Simulation summary

1. PtPd2NiSi4 (Pm): PBEsol (remark: doubtful: it includes the strain energy of another functional's geometry) ΔH_f -0.61 eV/atom
2. double perovskite BYNO, +0.75% equibiaxial strain in (110): PBE ρ_calc 5.912 g cm⁻³, avg. NN distance r_NN 2.231 Å, shortest bond length from Ba to its first coordination sphere 2.992 Å, maximum first-shell bond length around barium 3.036 Å, strain perpendicular to the (110) plane -0.556 %; vs measured: unstrained Ba2YNbO6 (Fm-3m): density = 6.11 g/cm³
3. rock-salt LaS (Fm-3m), at 1 GPa: PBE lattice constant a 5.858 Å, ρ_calc 5.648 g cm⁻³, avg. NN distance r_NN 2.929 Å, shortest bond length from S to its first coordination sphere 2.929 Å, maximum first-shell bond length around sulfur 2.929 Å, relative volume change -1.194 %; vs measured: LaS (cubic, Fm-3m) at ambient pressure: a = 5.854 Å, density = 5.61 g/cm³ (298 K)
4. Sr2PtSeO6 (I4/m): PBE atomic volume 13.0 Å³/atom